Calculated properties

Q: What does HISS give for a Si vacancy near the interface of SiO2 on relaxed Si0.75Ge0.25(001) (7.9 Å into the Si0.75Ge0.25 from interface 1, at a site bonded to 1 Ge + 3 Si) (remark: one site in one model; the defect moves or rebonds away from this site; the same calculation in HSE06 missed its lab check)?
A: The defect transition level (0/-1) above EV of Si0.75Ge0.25 is 0.58 eV and the defect transition level (-1/-2) above EV of Si0.75Ge0.25 is 1.05 eV.